{"formula": "Ag2TeI4", "sg": "I4/m", "case": "-0.8% biaxial strain in the (100) plane", "xc": "HSE06", "c lattice constant [Å]": 7.805, "volumetric mass density [g/cm³]": 5.161, "mean nearest-neighbor separation [Å]": 2.889, "smallest first-neighbour distance of silver [Å]": 2.875, "first-shell Ag bond distance (max.) [Å]": 2.877, "strain component in the direction normal to (100) [%]": -0.034}